## CaN2Ta(10-10) surface (R-3m), 4.5 Å thick
r2SCAN+SOC results
WF: 3.00 eV

## AsCNbTa (P-6m2), substitutional Ga impurity at the As site (Ga_As) (next to 6 Nb), 1 out of 8
OFR2 results
near-Fermi-level density of states (DOS, window half-width ≈ 0.4 eV): 0.322 states/eV per atom

## AsISr2, (11-20) film, around 9 Å in thickness, indices relative to the ordered structure's axes, outermost As exchanged for Sb
rev-vdW-DF2 results
calculated direct gap Eg,dir: 0.912 eV

## Ni4Zn(10-11) surface (R-3m), 6.5 Å thick
PBEsol results
calculated bandgap energy: 0.00 eV